Computed values

r2SCAN run on Ti2MnAu (P4/mmm) (remark: With all its spins parallel, the crystal lies 8.9 meV per spin above this order in r2SCAN, which is far less than in the model. So its spins don't follow the model, and none of these values can be relied on) finished: mean spins by Hirshfeld partitioning (Mn) = 3.15 μB